Calculated properties

Zn4SSe2Te in R3m, (11-20) surface, 10.0 Å film | r²SCAN+D3(BJ) | theoretical minimum direct band gap: 2.152 eV
Mn5Si3-type pentatitanium trisilicide | r²SCAN+rVV10 | DOS within ~0.4 eV of E_F: 0.633 states/eV per atom
Al3Pd4Ti in R-3m | GGA-PBEsol | DOS within ~0.4 eV of E_F: 0.548 states/eV per atom
ordered Zr0.5Ti1.5Mn in P4/mmm | PET-OMat-S (machine-learned potential) | bulk modulus: 122 GPa
Pd13Si2 in P-1, (100) slab, 9.7 Å film | r²SCAN | DOS within ~0.2 eV of E_F: 0.798 states/eV per atom
ordered Sn0.25Si0.25Ge0.5 in P-4m2, P-on-Ge substitution (P_Ge) (next to 4 Si), 1 in 16 | GAM (remark: doubtful) | substitution energy: 0.59 eV
NaLaHf2O6 in Imm2, Zr substituting for Hf, 1 in 8 | r²SCAN+D3(BJ)-ATM (remark: doubtful: it includes the strain energy of another functional's geometry) | substitution energy: 0.29 eV
Al6FeSi2 in P-62m | HSE | DOS within ~0.2 eV of E_F: 0.236 states/eV per atom
MnScLi2Se4 in P2/m, neutral Sc vacancy (V_Sc), 32-atom cell | PBEsol+DMFT | largest paramagnetic-state d-shell local moment at long times: 3.634 μB | largest instantaneous d-shell moment m_inst: 3.804 μB
ordered CuMnGaSe2.5S0.5 in P1 | GGA-PBEsol (remark: not the ground state) | mean nearest-neighbour (NN) distance of selenium for a coordination number of 4: 2.450 Å
FeNi7 in I4/mmm, neutral Ni vacancy (next to 12 Ni), 32-atom cell, Ni-rich | r²SCAN (remark: doubtful: it includes the strain energy of another functional's geometry) | energy of formation: 1.48 eV
Ga2AgSe4 in P-42m, Cd-on-Ag substitution (Cd_Ag), 1 in 4 | optB88-vdW (remark: doubtful: it includes the strain energy of another functional's geometry) | substitution energy: -1.17 eV